Task: estimate the MEAM (force field) result for rhombohedral AgCu (R$\bar{3}$m, #166) (-1.5% [0001] uniaxial strain).
Answer: strain energy per atom 1.520 meV/atom and stress along the uniaxial loading direction (positive for tension) -2.215 GPa

Q: What does PET-OMat-S (machine-learned potential) give for orthorhombic Pb4SSeTe2 (Imma) (Imma ordering, 46% unlike pairs)?
A: The cell volume per atom is 31.9 Å3/atom.